{"compound": "MgCdSi2P4", "space_group": "I-4", "system": "+2.4% biaxial strain in the (001) plane, other dimensions held", "method": "HISS", "theoretical bandgap [eV]": 2.3}